DFT results

Crystal & Space group & Functional & Remark & Formation energy [eV per atom] & measured \\
\hline
manganese cobalt gallium germanide Mn₄Co₈Ga₃Ge & R3̄m, #166 & DFT-PBE & - & -0.24 & - \\
gamma-WO₃ & - & DFT-PBEsol & - & -2.21 & formation enthalpy -201.45 kcal/mol (298 K, yellow form) \\
LiCaHSnO₄ & P2₁, #4 & MACE-MPA-0+D3(BJ) (machine-learned potential) & - & -2.15 & - \\
Sr2NI & R-3m & DFT-PBE & - & -1.14 & - \\
LiReO4 & Fd-3m & RPBE & doubtful: it includes the strain energy of another functional's geometry & -1.69 & LiReO4 (phase not stated): formation enthalpy -253.4 kcal/mol, or -1.831 eV/atom (298 K) \\
spinel MgIn2O4 & Fd-3m & DFT-PBEsol & - & -1.97 & - \\
HgZn₃S₂Se₂ & Pmm2, #25 & DFT-r2SCAN & - & -0.72 & - \\
CuV3O7 & R-3 & PBE+U & - & -2.09 & - \\
zirconium vanadium carbide ZrVC₂ & R3̄m, #166 & DFT-PBEsol & - & -0.63 & - \\
L11 NiCu & R3̄m, #166 & RPBE & doubtful: it includes the strain energy of another functional's geometry & 0.07 & - \\
Pb2OSe & P-4m2 & rVV10 & - & -0.44 & - \\
Cu-Al-Bi compound Cu₆AlBi & Pmm2, #25 & AM05 & doubtful: it includes the strain energy of another functional's geometry & 0.06 & - \\
rubidium niobium chloride Rb₂NbCl₆ & Fm3̄m, #225 & DFT-PBEsol & - & -1.68 & formation enthalpy -1619 kJ/mol \\
WMoSe₂Te₂ & P6̄m2, #187 & DFT (LDA) & doubtful: it includes the strain energy of another functional's geometry & -0.38 & - \\
Zn2HfSiO6 & R3 & DFT-PBE & doubtful: it includes the strain energy of another functional's geometry & -2.31 & - \\
GeC₃ & P4̄m2, #115 & SCAN & - & 0.85 & - \\
Si₂TeS₃ & C2, #5 & MACE-MPA-0 (machine-learned potential) & - & -0.46 & - \\
GeSnO₂ & P4/nmm, #129 & DFT (LDA) & doubtful: it includes the strain energy of another functional's geometry & -1.30 & - \\
scandium indium oxide ScInO₃ & P6₃/mmc, #194 & DFT-r2SCAN & - & -2.70 & - \\
ZrS2 & I41/amd & PBE+D2 & doubtful: it includes the strain energy of another functional's geometry & -1.43 & ZrS2 (α, P-3m1): formation enthalpy -577.39 kJ/mol (298 K) \\
Al₃PBiSb & P3m1, #156 & DFT-PBE & - & -0.14 & - \\
VCr₄SiC & Cmc2₁, #36 & DFT-PBE & - & -0.24 & - \\
RhCuAl & P3m1 & DFT (LDA) & doubtful: it includes the strain energy of another functional's geometry & -0.24 & - \\
La2PtPdBi2 & R3m & DFT-PBEsol & - & -1.01 & - \\